{"formula": "NbTa₂Hf₃N₆", "sg": "P3m1, no. 156", "case": "neutral Nb antisite on the Hf site (site 2 of 3), 48-atom host supercell", "xc": "MVS", "DOS within ~0.4 eV of EF [states/eV per atom]": 0.277}